At the r²SCAN + SOC level, RbPSe<sub>6</sub> (space group Pca2<sub>1</sub>, orthorhombic) shows a spin-splitting energy ΔE (VB) of 18 meV and a spin-orbit-induced spin splitting in the conduction band of 16 meV. At the r2SCAN level, LuAu3Al7 (space group R-3c) shows a real dielectric function ε<sub>1</sub>(633 nm) of 10 and a dielectric loss factor ε″ at 633 nm wavelength of 34.